First-principles data

Q: What does r2SCAN meta-GGA give for a (102)-oriented tetragonal LaCu₂Ge₂ surface (I4/mmm, no. 139)?
A: The E_surf is 1.18 J/m².

Q: What does r2SCAN meta-GGA give for a (100)-oriented cubic La₃Sc₅O₁₂ surface (Ia-3d, no. 230)?
A: The E_surf is 1.31 J/m².

Q: What does r2SCAN meta-GGA give for the (101) surface of CdZn2S3 (Cc)?
A: The E_surf is 0.51 J/m².

Q: What does r2SCAN+rVV10 give for a (001)-oriented monoclinic NaHf₃S₆ surface (C2/m, no. 12)?
A: The E_surf is 0.30 J/m².

Task: estimate the r2SCAN meta-GGA result for a (10-12)-oriented hexagonal InGaO₃ surface.
Answer: E_surf 1.42 J/m²

Q: What does r2SCAN meta-GGA give for a (010)-oriented orthorhombic Mg₂Co₅B₄ surface (Fmmm, no. 69)?
A: The E_surf is 2.03 J/m².

Task: estimate the r2SCAN meta-GGA result for a (001)-oriented tetragonal Gd₂O₂Te surface (I4/mmm, no. 139).
Answer: E_surf 0.72 J/m²

Q: What does r2SCAN meta-GGA give for a (10-11)-oriented rhombohedral Zr₃O₂ surface (R-3c, no. 167)?
A: The E_surf is 1.77 J/m².

Q: What does r2SCAN meta-GGA give for a (110)-oriented beta-W-type Nb₃In surface?
A: The E_surf is 2.08 J/m².

Task: estimate the r2SCAN meta-GGA result for the (100) surface of Ho2Pd6Be (Fm-3m).
Answer: E_surf 1.71 J/m²

Q: What does r2SCAN meta-GGA give for a (110)-oriented tetragonal ordered Ga₀.₇₅Al₀.₂₅P surface (I-42m, no. 121)?
A: The E_surf is 0.95 J/m².

Q: What does r2SCAN meta-GGA give for a (10-10)-oriented hexagonal CaLuHg₆ surface (P-6m2, no. 187)?
A: The E_surf is 0.56 J/m².

Task: estimate the r2SCAN meta-GGA result for a (010)-oriented orthorhombic Na₃CuO₂ surface (Ibam, no. 72).
Answer: E_surf 0.81 J/m²

Task: estimate the r2SCAN meta-GGA result for the (121) surface of AgCuHgSnTe4 (I-4).
Answer: E_surf 0.33 J/m²

Task: estimate the r2SCAN meta-GGA result for a (010)-oriented monoclinic CaThNb₂O₈ surface (C2, no. 5) (remark: may be polar).
Answer: E_surf 0.98 J/m²

Task: estimate the r2SCAN meta-GGA result for the (111) surface of Cu2HgSnSe2S2 (C2).
Answer: E_surf 0.40 J/m²

Task: estimate the r2SCAN meta-GGA result for a (211)-oriented pyrite-type ZnO₂ surface (remark: may be polar).
Answer: E_surf 1.17 J/m²

Q: What does r2SCAN meta-GGA give for a (21-30)-oriented hexagonal Ta₅Ge₃B surface (P6₃/mcm, no. 193)?
A: The E_surf is 2.08 J/m².

Q: What does r2SCAN meta-GGA give for the (331) surface of Ba2SrSeO6 (Fm-3m)?
A: The E_surf is 1.00 J/m².

Q: What does r2SCAN meta-GGA give for a (001)-oriented tetragonal Sc₄AsS₃ surface (I4/mmm, no. 139)?
A: The E_surf is 0.63 J/m².

Task: estimate the r2SCAN meta-GGA result for a (023)-oriented orthorhombic Ti₄SiC₂ surface (Cmcm, no. 63).
Answer: E_surf 2.34 J/m²

Task: estimate the r2SCAN+rVV10 result for a (001)-oriented tetragonal Nb₅Te₂ surface (I4/mmm, no. 139).
Answer: E_surf 0.26 J/m²

Q: What does r2SCAN+rVV10 give for a (110)-oriented monoclinic Nb₂O₂(Se₂O₅)(SeO₃)₂ surface (Pc, no. 7) (remark: may be polar)?
A: The E_surf is 0.61 J/m².

Q: What does r2SCAN+rVV10 give for a (101)-oriented monoclinic Sc₃AsTe surface (P2₁/m, no. 11)?
A: The E_surf is 1.01 J/m².

Q: What does r2SCAN meta-GGA give for the (221) surface of Hf2ZrGe2 (P4/mbm)?
A: The E_surf is 1.87 J/m².

Q: What does r2SCAN meta-GGA give for a (100)-oriented β-NaFeO2-type CdGeN₂ surface?
A: The E_surf is 1.48 J/m².

Q: What does r2SCAN meta-GGA give for a (112)-oriented tetragonal Cu₈As surface (I4/mmm, no. 139)?
A: The E_surf is 1.33 J/m².

Task: estimate the r2SCAN+rVV10 result for the (111) surface of SrAl4O7 (C2/c).
Answer: E_surf 1.40 J/m²

Q: What does DFT (PBEsol) give for the (210) surface of Mg2VRh5B2 (P4/mbm)?
A: The E_surf is 2.34 J/m².

Q: What does r2SCAN meta-GGA give for the (021) surface of Rb2Te2 (Pbam)?
A: The E_surf is 0.22 J/m².

Task: estimate the r2SCAN meta-GGA result for a (110)-oriented cubic BaSrLuBiO₆ surface (F-43m, no. 216).
Answer: E_surf 1.14 J/m²

Q: What does r2SCAN meta-GGA give for the (110) surface of AgZnInTe3 (I-42d)?
A: The E_surf is 0.28 J/m².